Computed values

1. YZn(111) [Pm-3m]/In4Te3(010) [Pnnm] interface: r2SCAN+rVV10 with HSE06 band edges (remark: this method failed a lab check: a barrier's change between two metals on one substrate) electron barrier height 0.280 eV, hole barrier height 0.187 eV
2. HfN(100) [Fm-3m]/CdTe(110) [F-43m] interface: r2SCAN+rVV10 with HSE06 band edges (remark: this method failed a lab check: a barrier's change between two metals on one substrate) electron barrier height 0.706 eV, hole barrier height 0.586 eV
3. K(110)/Al-terminated γ-LiAlO2-type LiAlO2(101) interface: r2SCAN+rVV10 with HSE06 band edges electron barrier height 1.59 eV
4. Fm-3m Pd(100) on Pnma CaZrO3(010): r2SCAN+rVV10 with HSE06 band edges (remark: this method failed a lab check: a barrier's change between two metals on one substrate) electron barrier height 2.87 eV, hole barrier height 2.77 eV
5. Fm-3m ZrB12(110) on Fd-3m La2Zr2O7(110): r2SCAN+rVV10 with HSE06 band edges (remark: this method failed a lab check: a barrier's change between two metals on one substrate) electron barrier height 2.19 eV, hole barrier height 3.36 eV
6. YGe3(010) [Cmcm]/CdS(110) [F-43m] interface: r2SCAN+rVV10 with HSE06 band edges (remark: this method failed a lab check: a barrier's change between two metals on one substrate) electron barrier height 0.0665 eV, hole barrier height 2.04 eV
7. P6222 NbSi2(10-10) on R-3m NaInSe2(10-14): r2SCAN+rVV10 with HSE06 band edges (remark: this method failed a lab check: a barrier's change between two metals on one substrate) electron barrier height 0.150 eV, hole barrier height 1.63 eV
8. Ag(111)/orthorhombic perovskite-type YAlO3(100) interface: r2SCAN+rVV10 with HSE06 band edges electron barrier height 3.37 eV